DFT results

Task: estimate the r2SCAN+rVV10//rev-vdW-DF2 result for decomposition of surface-bound SiH2CH3 to CH3* and SiH2* on Ru/Si-terminated CsCl-type RuSi (110) (remark: the same calculation in rev-vdW-DF2 missed its lab check).
Answer: activation barrier from the adsorbed reactant 1.30 eV

Q: What does HSE06 give for an O vacancy (charge +1; the missing O was bonded to 2 Ga and 1 Zn; nearest metals Ga at 1.7 Å, Zn at 2.0 Å, Ga at 2.6 Å, Zn at 3.4 Å and Ga at 3.5 Å) in amorphous oxide with a metal composition of In:Ga:Zn = 1:2:1 (remark: not checked against measurements; a learned potential made the glass)?
A: The energy relative to the mean of the two neighbouring charge states (positive if this form is never stable) is 0.38 eV.

Task: estimate the ωB97X-D3(BJ) result for gaseous Ir(acac)(cod) (acac: acetylacetonate, cod: 1,5-cyclooctadiene).
Answer: dipole moment 1.87 D

Q: What does CCSD(T)//PBE0-D3(BJ) give for the gas-phase reaction MoHF3 → MoF2 + HF (remark: not checked against measurements; a large T1 diagnostic; the products need a change of spin)?
A: The activation enthalpy at 298 K (one step) is 278.5 kJ/mol.

Task: estimate the PBEsol result for the Cu(fcc)/Ru(hcp) interface with (111)/(0001) orientation (lowest-energy of 3 small configurations, bottom to top, 13:12 surface-cell matching, strain up to 1.4%, close-packed rows rotated 16° between crystals, ~25% of atoms randomly swapped between the two interface planes) (remark: the same calculation in r2SCAN missed its lab check; the mixing is imposed, and needn't be stable).
Answer: work of adhesion (between the lower Cu and the upper Ru, including the energy of unmixing) 3.12 J/m²

Task: estimate the a collision-limit estimate on PBE0-D3(BJ) result for the gas-phase reaction SeH(NHMe) → SeH + NHMe (remark: not checked against measurements).
Answer: log10 of an upper bound on the high-pressure rate constant in s⁻¹ (200 °C) -5.8, log10 of an upper bound on the high-pressure rate constant in s⁻¹ (300 °C) -1.7 and log10 of an upper bound on the high-pressure rate constant in s⁻¹ (400 °C) 1.2

Q: What does transition-state theory on r2SCAN+rVV10 give for the reaction hexyne → C6H10* (in which its C bonds to the surface's N; hexyne = 3-hexyne) on clean TiN(100) (at a gas pressure of 10 Pa, in a 1.16 nm² simulation cell) (remark: this method missed its lab check on sticking probabilities; the product can fall back, so it assumes a further step that takes 1 s; with estimated vibrations)?
A: The log10 of the net rate per site in s⁻¹, ignoring competing reactions (150 °C) is -2.6, the log10 of the net rate per site in s⁻¹, ignoring competing reactions (250 °C) is -4.5, the log10 of the net rate per site in s⁻¹, ignoring competing reactions (350 °C) is -5.9 and the log10 of the net rate per site in s⁻¹, ignoring competing reactions (450 °C) is -6.9.

Task: estimate the ωB97M-V//ωB97X-D3(BJ) result for gaseous Mg(CF3)2 (name: bis(trifluoromethyl)magnesium).
Answer: F 2p share of the orbital emptied by vertical ionization 39 %, C 2p share of the orbital emptied by vertical ionization 31 %, C 2s share of the orbital emptied by vertical ionization 22 %, share of the orbital emptied by vertical ionization that lies outside the free atoms' occupied shells 8 % and root-mean-square radius of the orbital emptied by vertical ionization 2.4 Å

Task: estimate the r2SCAN result for C substituting for Si at the coincidence interface of Si-terminated NiSi2(111) with Ti-terminated TiN(111) (Γ = 1/0.88 atoms/nm², 7:12 interface supercell, twisted by 10.9°, TiN lattice strained -2.8% and -2.8%) (remark: this method missed its lab check; an idealized interface, with no sites tried inside the TiN; the conductor would break within itself first).
Answer: Rice-Wang change in the work of separation per solute atom (negative if embrittling) (solute on the NiSi2 fracture surface) 1.92 eV and change in the work of separation per area (solute on the NiSi2 fracture surface) 0.35 J/m²

Task: estimate the r2SCAN+rVV10 result for the band of the S-H stretch of SH2 bonded to Zn (the 5th highest in wavenumber of 6 such; one mode per cell) on zinc-blende ZnS(110), with one H2S for each top Zn, a third of them split into SH and H (1.2 nm² cell).
Answer: mean length of the stretching bonds 1.374 Å and Cartesian force constant between the bond's two atoms (along the bond) 18.8 eV/Å²

Q: What does optB88-vdW//rev-vdW-DF2 give for Al(CH3)3 adsorbed on Al-terminated θ-CuAl2(001) precovered with 15.7 Al per nm² (slab area 1.46 × 10⁻¹⁴ cm² per cell) (remark: the same calculation in rev-vdW-DF2 missed its lab check on clean surfaces; the surface itself rearranges; an adsorbed state may be short-lived)?
A: The adsorption energy (negative if bound) is -0.95 eV and the change in adsorption energy from the clean surface (positive if weaker) is 0.08 eV.

Q: What does RPBE give for the exchange of a host Hf atom with a neighboring Hf vacancy in HfSi (Pnma, orthorhombic) (jump vector (0.15, 0.5, 0.5) in fractional coordinates, jump length 3.38 Å) (remark: not checked against measurements)?
A: The energy barrier is 3.79 eV.